DFT results

[ωB97M-V//ωB97X-D3(BJ)] gas-phase dissociation Zr(MeCp)2Me(OMe) → Zr(MeCp)2(OMe) + CH3 (remark: not checked against measurements): dissociation energy at 0 K = 2.55 eV
[HSE06 on r2SCAN geometries] amorphous InGaZnO4, Zn atom (neighbours O at 1.85, 1.90 and 2.00 Å; nearest metal Zn at 3.00 Å; 2.04 Å from the defect) at an O vacancy (charge +2; the missing O was bonded to 1 Ga and 2 Zn; nearest metals Zn at 2.0 Å, Zn at 2.0 Å, Ga at 2.6 Å, Ga at 2.9 Å and In at 3.7 Å) (remark: such values missed their lab check; a learned potential made the glass; includes a lasting rearrangement of the glass): C_Q(⁶⁷Zn) = 49.1 MHz, electric field gradient asymmetry parameter = 0.62
[RPBE on rescaled rev-vdW-DF2 geometries] single H-for-Si substitution in the terminating Ni/Si plane of NiSi(111), axes b < a < c, H sits at the side of the vacancy, whose formation is included (remark: the same calculation in rev-vdW-DF2 missed its lab check on pure metals): substitution energy (H taken from gaseous ½ H2, Si returned to solid Si) = 0.66 eV, energy change on moving the impurity to this site from an equivalent site 4.9 Å below the surface = -0.96 eV
[r2SCAN-D4//ωB97X-D3(BJ)] the gas-phase abstraction Ir(EtCp)(cod) + OH → Ir(cyclo[C(CH2CH2)CHCHCHCH])(cod) + H2O, cod: 1,5-cyclooctadiene (remark: the same calculation in ωB97M-V missed its lab check on transition metals' reaction enthalpies): enthalpy change of the reaction at 298 K = -76.0 kJ/mol
[hybrid DFT (HSE06)] N vacancy complexed with added fluorine near the interface of a Si3N4 film with its Si(001) substrate, distance from interface 1 into the Si: 0.1 Å (remark: one site in one model): total spin moment in charge state +1 = 1 Bohr magnetons, shortest bond distance from the F atom, to a neighbouring Si, charge state +1 = 1.639 Å, atomic charge of F in the intrinsic atomic orbital basis, charge state +1 = -0.54 e, max. Hirshfeld spin per atom (Si, q = +1) = 0.39 Bohr magnetons
[rev-vdW-DF2 on r2SCAN+rVV10 geometries] organosilicate glass (SiCOH) in porous form (methyl:Si = 2:3, cell formula Si27C18O45H54), reaction Si-O + NH3 → Si-NH2 + H-O of one molecule with one Si-O bond, for one representative 1.62 Å Si–O bond, attacked Si coordinated by 3 O and 1 C, leaving O by 2 Si, Si–O–Si angle 141° (remark: barely checked against measurements; the glass is a bond-switching model; probably about 0.2 eV too low, to judge by coupled cluster on molecules): E(TS) − E(free molecule) − E(empty glass) = 1.51 eV, activation energy relative to the molecule's lowest-energy state next to the bond = 1.79 eV
[transition-state theory on r2SCAN+rVV10] amorphous HfO2 with 6.7×10¹⁴ OH/cm², reaction [C4H9S]* + MoO2Cl2 → Cl* + [C4H9S]MoO2Cl at a full inhibitor layer of butanethiol (bound by BuSH + OH* → C4H9S* + H2O; 3.3 per nm²), less one molecule per cell,, lateral cell area 1.19 nm², under 10 Pa of gas (remark: not checked against measurements; from a constrained structure, not a true saddle; one patch of a glass that a learned potential made; the constraint may raise the top; with estimated vibrations): Arrhenius activation energy of the surface reaction starting from the adsorbed state at 400 °C = 0.36 eV, log10 of the first-order pre-exponential factor for reaction of the adsorbed species in s⁻¹ at 400 °C = 13.2, log10 of the first-order rate constant for reaction of the adsorbed species, in s⁻¹, at 400 °C = 10.5, log kb (base 10, backward reaction, s⁻¹) at 400 °C = 12.1, log10 of the probability of reaction per gas-surface collision at 400 °C = -0.1
[B2GP-PLYP-D3(BJ)//ωB97X-D3(BJ)] the gas-phase dissociative ionization e⁻ + GaHEt → GaEt⁺ + H + 2 e⁻ (remark: not checked against measurements): 0 K thermochemical threshold energy = 8.93 eV
[rev-vdW-DF2] bare Rh(111), ordered monolayer of the thiol C12H26S (R-SH → RS* + ½ H2, R = dodecyl), 4.02 molecules per nm², 1 per cell (remark: this kind of calculation missed its lab check; such tilts were far too large): tilt angle of the tails relative to the surface normal = 46 deg
[harmonic transition-state theory on r2SCAN+rVV10//rev-vdW-DF2] reaction Al(acac)Cl2* → Al(acac)Cl* + Cl* on Al-terminated θ-CuAl2(001), acac: acetylacetonate (remark: the same calculation in rev-vdW-DF2 missed its lab check on barriers; an adsorbate has partly split): 200 °C forward rate constant, log10(k/s⁻¹) = 10.5, 300 °C forward rate constant, log10(k/s⁻¹) = 10.9, 400 °C forward rate constant, log10(k/s⁻¹) = 11.1
[DFT (r2SCAN)] antimony substituted for silicon at the (112)[1-10] symmetrical tilt grain boundary in C11b-structured MoSi2, on a Si site at a distance of 2.8 Å from the grain boundary plane, 1 solute atom per 0.82 nm² of boundary (remark: not checked against measurements): segregation energy from substitutional solution in the MoSi2 bulk (negative when the solute is bound) = -0.37 eV
[DFT (PBEsol)] wurtzite AlN with Zn on 12.5% of the cation sites and compensating vacancies on 4.17% of the N sites, stress-free, one quasi-random Al42Zn6N46 cell (remark: the same calculation in r2SCAN+rVV10 missed its lab check): kt² = 7.5 %
[PBE0-D3(BJ)/SMD//B3LYP-D4 with no outer waters] the aqueous equilibrium [IrCl5(H2O)]²⁻ + Cl⁻ ⇌ [IrCl6]³⁻ + H2O (remark: the same calculation in ωB97M-V/SMD missed its lab check; the method's mean absolute error on like measurements is 8.8 log units): log K for binding at 25 °C = -0.6
[transition-state theory on r2SCAN+rVV10] β-Si3N4(0001) surface with 6.0 OH groups and 6.0 NH groups per nm², etch step (*N)2(*NH)Si(OH) + HCl(g) → (*N)2(*NH)SiCl + H2O(g) (HCl replacing OH), A_cell = 1.50 nm² (remark: this method missed its lab check on barriers; a lower path may exist; the surface is metastable, as it has a lower form): common logarithm of the rate in s⁻¹ per empty site for crossing the barrier from the gas at 1 Torr and 25 °C = -25.0, common logarithm of the rate in s⁻¹ per empty site for crossing the barrier from the gas at 1 Torr and 250 °C = -13.2, common logarithm of the rate in s⁻¹ per empty site for crossing the barrier from the gas at 1 Torr and 600 °C = -6.9, log base 10 of the per-second reaction rate constant of the adsorbed species at 25 °C = -20.7, log base 10 of the per-second reaction rate constant of the adsorbed species at 250 °C = -6.5, log base 10 of the per-second reaction rate constant of the adsorbed species at 600 °C = 1.0
[hybrid DFT (HSE06)] W_In with added H near the a-HfO2/a-In3GaZn2O8 interface, 6.6 Å into the a-In3GaZn2O8 from interface 1 (remark: one site in one model; not checked against measurements): Eb(H) at constant q = +3 (vs. free H atom, Eb > 0 means bound) = 2.53 eV, binding energy with respect to atomic H (positive = exothermic binding) at EF = EV of amorphous In3GaZn2O8 = 4.91 eV, binding energy Eb referenced to an isolated H atom, positive for a bound state, for the Fermi level at the middle of the amorphous In3GaZn2O8 band gap = 3.78 eV, detachment energy of hydrogen as a free atom when the Fermi level lies at the conduction band edge of amorphous In3GaZn2O8 = 2.65 eV
[r2SCAN ΔSCF on r2SCAN+rVV10 geometries] O(2×2)/Ru(0001) surface with hcp-site O at 1/4 ML coverage, Cl atom (bonded to Zr, and to 2 Ru of the surface) of intact adsorbed ZrCl4, adsorbate coverage of 0.99 per nm² (remark: its lab check passed, but had no case like this): EB(Cl 2p3/2) (EF = 0, calibrated to one experimental line) = 198.83 eV